First-principles data

| compound | symmetry | system | method | surface energy [J/m^2] |
|---|---|---|---|---|
| ordered Zr$_{0.2}$Ti$_{0.8}$N (001) | No. 71 | film thickness 22.9 Å | PET-MAD-S 1.6 (machine-learned potential) | 3.0 |
| ordered Ta$_{0.5}$Nb$_{0.5}$C (11$\bar{2}$0) | No. 166 | film thickness 9.4 Å | r²SCAN | 3.3 |